When AgBiO<sub>2</sub> (C2/c, monoclinic) is calculated with PBE, the lowest Γ-point phonon frequency excluding acoustic modes (imaginary reported as negative) is 25.96 cm⁻¹. When VMoTe<sub>4</sub> (P-6m2, hexagonal) (in the TaMoTe<sub>4</sub> lattice) is calculated with rev-vdW-DF2, the mean distance to the closest neighbouring atom is 2.730 Å and the avg. NN distance at the V site (6 neighbors) is 2.713 Å. When AgCuCoSn (F-43m) (at 2.5 GPa) is calculated with r2SCAN, the average DOS within approximately ±0.2 eV of the Fermi level is 0.285 states/eV per atom, the mean Fermi speed is 7.944 10⁵ m/s and the spin polarization P close to the Fermi level is -12.10 %. When Nb<sub>2</sub>TiVO<sub>8</sub> (Cm, monoclinic) (-1.6% isotropic strain within the (001) plane) is calculated with MACE-MPA-0 (machine-learned potential), the ΔE vs. the undeformed cell is 5.471 meV atom⁻¹ and the average in-plane stress (σ<sub>xx</sub> + σ<sub>yy</sub>)/2 (tensile > 0) is -4.138 GPa.